compound  symmetry  theory  N(E) within ~0.4 eV of EF [states/eV per atom]
TaPtSi  Pnma  LDA  0.517